Task: estimate the DFT (PBEsol) result for the band of the rock of CH3 bonded to N (the 2nd highest in wavenumber of 3 such; 3 modes per cell) at the reacting site after the step La-O-H* + Hf(NMe2)4 → La-O-Hf(NMe2)3* + HNMe2 (earlier: LaCp3 binds at O-H and loses Cp as CpH, then H2O replaces the grafted group's Cp with OH, releasing CpH (twice)) on Q³ α-cristobalite SiO<sub>2</sub>(101) surface (4.9 SiOH nm⁻²) (1.6 nm² surface cell) (remark: such values missed their lab check in r2SCAN+rVV10; another conformer than in r2SCAN+rVV10; other bonds also changed, which the equation doesn't show; the product may have lower forms).
Answer: intensity-weighted average harmonic wavenumber 1104 cm^-1

Q: What does r2SCAN+rVV10 give for the ligand transfer F* + CH3COOH → CH3COO* + HF, which hands CH3COO to a top Hf atom (originally bonded to 5 F and 3 O) on fluorine-terminated m-HfO<sub>2</sub>(-111) with a F surface density of 18.3 nm⁻² (1.31 nm² supercell) (remark: not checked against measurements; includes a rearrangement after desorption; other bonds change too; the ligand ends on another atom; the starting site has a lower form; the surface is metastable, as it has a lower form)?
A: The product desorption energy is 0.04 eV.